DFT results

According to r2SCAN, a He interstitial defect (He_i) in S3Sc4Si (I4/mmm, no. 139) has a single-atom helium binding energy in the host of -2.44 eV, an excess volume of the cell with one added He atom over the pristine cell of 9.6 Å³ and a ΔM_tot of the cell on adding one He atom of 0.00 Bohr magnetons.
According to r2SCAN, a (312) slab of AlTh2 (I4/mcm, no. 140) has an electron work function of 3.32 eV.
At the r²SCAN+D4 level, AsB15Se16 (Cm, no. 8) shows a volume per atom of 16.9 Å3/atom.
At the r2SCAN level, a (31-1) slab of C3Ti4 (C2/m, no. 12) shows an electron work function of 3.86 eV.